Computed values

compound & space group & method & formation energy [eV per atom] \\
\hline
orthorhombic Gd2GeSi & Amm2, #38 & DFT-PBEsol & -0.90 \\
monoclinic HfSn$_{3}$S$_{3}$Se$_{5}$ & Pm & PET-OMat-S+D3(BJ) (machine-learned potential) & -0.67 \\